trigonal Ge2InSbTe5 (P3m1, No. 156), substitutional Bi impurity at the Te site (BiTe) (site 2 of 5), doped with 5% bismuth by LDA => DOS within ~0.4 eV of EF 0.343 states/eV per atom
hexagonal VNbN2 (P-6m2, No. 187), (11-20) surface plane, 5.7 Å thick film by PET-OMat-S (machine-learned potential) => surface energy per unit area 2.51 J/m^2
monoclinic ordered HgS0.5Se0.5 (Cm, No. 8), (010) surface plane, 6.4 Å thick film by PET-OMat-S (machine-learned potential) => surface energy per unit area 0.12 J/m^2
rhombohedral ordered CdSe0.5Te0.5 (R3m, No. 160) by GGA-PBEsol (remark: doubtful: the gap is so narrow that the bands may be crossed or inverted) => calculated bandgap energy 0.12 eV